{"formula": "gas-phase reaction Rh(hfac)(CO)2 → Rh(CO)2 + hfac", "case": "hfac: hexafluoroacetylacetonate", "xc": "ωB97M-V//PBE0-D3(BJ)", "remark": "not checked against measurements", "reaction enthalpy at 298 K [kJ/mol]": 427.4}